Simulation summary

SevenNet-l3i5 (machine-learned potential) run on LuInGa₂O₆ (Cm, no. 8) finished: E_form = -2.15 eV per atom
MACE-MPA-0 (machine-learned potential) run on ZrRu₆Si₆ (P6/mmm, no. 191) finished: E_form = -0.43 eV per atom
RPBE+D3 run on CuPt-ordered InGaSb₂ finished: E_form = -0.13 eV per atom
rVV10 run on NbMoTe₄ (Cm, no. 8) finished: E_form = -0.27 eV per atom
PBEsol run on Pb3ZrO5 (I4/mcm) finished: E_form = -1.70 eV per atom
MACE-MPA-0 (machine-learned potential) run on Ti₄V₄CN₇ (Amm2, no. 38) finished: E_form = -1.34 eV per atom
vdW-DF2 run on TaRuCN (P-6) (remark: doubtful: it includes the strain energy of another functional's geometry) finished: E_form = 0.01 eV per atom
PBEsol run on CdSnO₃ (cadmium metastannate) (C2/m, no. 12) finished: E_form = -1.42 eV per atom
rev-vdW-DF2 run on InB₃N₂P₂ (Cm, no. 8) finished: E_form = -0.13 eV per atom
r2SCAN run on TiSiO₄ (titanium orthosilicate) (Cc, no. 9) finished: E_form = -3.13 eV per atom
MACE-MPA-0 (machine-learned potential) run on Cd₄S₂SeTe (P3m1, no. 156), ordering with P3m1 symmetry, 10% of pairs unlike finished: E_form = -0.58 eV per atom
LDA run on Ga₂AsSb (R3m, no. 160) finished: E_form = -0.21 eV per atom
PBE run on ZrTiO₄ (zirconium titanate) (P3̄m1, no. 164) (remark: doubtful: it includes the strain energy of another functional's geometry) finished: E_form = -2.95 eV per atom; vs lab value: ZrTiO4 (Pbcn): formation enthalpy = -2024.1 kJ/mol, or -3.4964 eV/atom (298 K)
MACE-MPA-0 (machine-learned potential) run on La₂SSe₂ (P6̄m2, no. 187) finished: E_form = -1.84 eV per atom
PBE+D2 run on CaI2, sheet (remark: doubtful: it includes the strain energy of another functional's geometry) finished: E_form = -1.91 eV per atom
revPBE run on TaNbP₂ (Pc, no. 7), ordering with Pc symmetry, 38% of pairs unlike (remark: doubtful: it includes the strain energy of another functional's geometry) finished: E_form = -0.95 eV per atom